{"formula": "clean copper (100) surface", "case": "ordered monolayer of the carboxylic acid C19H38O2 (R-COOH → RCOO* + ½ H2, R = octadecyl), Γ = 4.51 molecules nm⁻², 2/cell", "xc": "rev-vdW-DF2", "remark": "this kind of calculation missed its lab check; such tilts were far too large", "tail tilt ⟨θ⟩ from the surface normal [°]": 35.5}
{"formula": "the gas-phase reaction Zr2F8 → 2 ZrF4", "xc": "optB88-vdW//PBE0-D3(BJ)", "remark": "not checked against measurements", "dissociation enthalpy ΔH_diss at 298 K [kJ/mol]": 80.6}
{"formula": "nitrogen-on-oxygen substitutional defect in InGaZnO4 (amorphous, 3 K/ps cooling)", "case": "on O site, pre-defect bond distances 1.98 Å to Zn and 2.15/2.17/2.19 Å to In", "xc": "DD-PBE0", "remark": "a learned potential made the glass; not checked against measurements, and a related check on crystals missed; a single hole may be bound too weakly; one site in one model", "effective electron–electron correlation energy U [eV]": 0.02}
{"formula": "AlMe3 adsorbed on bare bixbyite Y2O3(111)", "case": "coverage 0.52 per nm², intact", "xc": "RPA+rSE@PBEsol//r2SCAN+rVV10", "remark": "not checked against measurements; counts from the monomer, though the vapour can be largely dimers", "adsorption energy (negative if bound) [eV]": -2.78}
{"formula": "Br in place of one Pt atom 4.6 Å below the Pt(111) surface", "xc": "rev-vdW-DF2", "h_Br above the clean-surface top atomic plane [Å]": -4.26, "off-site displacement of Br [Å]": 0.32, "r(Br–nearest Pt) [Å]": 2.64, "QTAIM charge of Br [e]": 0.12, "maximum host-atom displacement Δr_max [Å]": 0.12}
{"formula": "the aqueous reaction H2O + SiH(SiH3)3 → SiH(OH)(SiH3)2 + SiH4", "case": "undissociated molecules at 1 mol/L in pure water, no explicit solvent", "xc": "PBE0-D3(BJ)/SMD//B3LYP-D4", "remark": "checked against only a few measurements", "change in Gibbs energy on reaction at 25 °C [kJ/mol]": -39.5}
{"formula": "BN", "sg": "F-43m", "case": "Na on B's site", "xc": "DFT (r2SCAN)", "Q_Bader(Na), q = -2 [e]": 0.79}
{"formula": "ruthenium (0001) surface, bare before adsorption, with 4.0 × 10¹⁴ S atoms/cm² adsorbed", "case": "0.76 nm² surface cell", "xc": "r2SCAN+rVV10", "remark": "from a provisional projection", "mean S-Ru ICOHP (added S bonded to 3 Ru, in an hcp hollow) [eV]": -3.32, "mean S-Ru bond order ICOBI (added S bonded to 3 Ru, in an hcp hollow)": 0.54}
{"formula": "gaseous ZrCp", "case": "name: (cyclopentadienyl)zirconium", "xc": "ωB97M-V//ωB97X-D3(BJ)", "remark": "not checked against measurements; a ground state's spin is unsure", "vertical ionization potential [eV]": 5.34, "adiabatic ionization potential [eV]": 5.34}
{"formula": "In2O3 (amorphous)", "case": "O atom (bonded to 4 In at 2.14 to 2.35 Å), no defects, quench #1", "xc": "LAK on r2SCAN geometries", "remark": "such values missed their lab check; a learned potential made the glass", "¹⁷O quadrupolar coupling constant C_Q [MHz]": -2.06}
{"formula": "MeCN adsorbed on α-cristobalite SiO2(101) with 4.9 single silanols per nm²", "case": "coverage 0.61 per nm², intact", "xc": "r2SCAN+rVV10", "adsorption-induced deformation energy of the surface [eV]": 0.17, "molecular deformation energy on adsorption [eV]": 0.00, "interaction energy between the distorted adsorbate and distorted surface [eV]": -0.87, "E_c^nl contribution to E_ads [eV]": -0.17, "change in zero-point energy upon adsorption [eV]": 0.04, "highest adsorbate harmonic frequency [cm-1]": 3125}
{"formula": "amorphous oxide with a metal composition of In:Ga:Zn = 2:1:2", "case": "In atom (bonded to 4 O; to 5 O without the defect; 2.22 Å from the defect) at an O vacancy (charge 0; the missing O was bonded to 1 In, 1 Ga and 1 Zn; nearest metals Ga at 1.5 Å, Zn at 1.6 Å, In at 2.2 Å, Zn at 3.3 Å and Zn at 3.4 Å)", "xc": "LAK on r2SCAN geometries", "remark": "such values missed their lab check, which had only other elements; a learned potential made the glass", "quadrupole coupling constant C_Q of ¹¹⁵In [MHz]": 214}